Calculations on Cu₃TaTe₃S (space group R3m, #160) with HSE06+D3 yield an average volume per atom of 23 Å3/atom. With r2SCAN, we obtain for U₂RhC₂ (space group I4/mmm, #139) an average volume per atom of 15 Å3/atom. With r2SCAN+U, we obtain for MnCr2O8 (space group P-3) an average volume per atom of 14 Å3/atom. With HSE06, we obtain for Ge₃As₂P (space group C2/m, #12) an average volume per atom of 25 Å3/atom.